DFT results

Q: What does r2SCAN meta-GGA give for a Zn atom (bonded to 4 O; 3.36 Å from the defect) at interstitial H (charge -1; as H on metal; nearest metals Zn at 1.7 Å, Ga at 1.7 Å, Zn at 2.7 Å, Ga at 3.2 Å and Ga at 3.2 Å) in glassy InGaZnO4 (remark: not checked against measurements; a learned potential made the glass; usually not the lowest form at this charge; without the cell's charged background, about 0.2 eV higher per unit of positive charge; with the core hole its sign may differ)?
A: The initial-state chemical shift of the Zn 1s binding energy from its mean in the defect-free film is -0.10 eV and the Zn 1s binding energy shift in the initial-state approximation, relative to the same atom without the defect is 0.06 eV.

Q: What does RPBE-D3//r2SCAN+rVV10 give for ZrBr4 adsorbed on α-cristobalite SiO2(101) with 4.9 single silanols per nm² (coverage 0.61 per nm², intact) (remark: the same calculation in r2SCAN+rVV10 missed its lab check)?
A: The energy of adsorption, negative when adsorption is favorable is -0.67 eV.